Computed values

We ran HSE06 on N substituting for B in CaPt3B (P-6m2) (1 in 6) and found that its substitution energy is 5.37 eV.
When palladium replacing copper in cubic TiCu2 (Fd-3m, cubic) (site fraction 1/16) is calculated with r2SCAN, the cell length a is 6.893 angstrom, the mean dopant–neighbour distance over the 6 closest atoms is 2.505 angstrom and the lattice volume change on a per-atom basis is 1.161 %.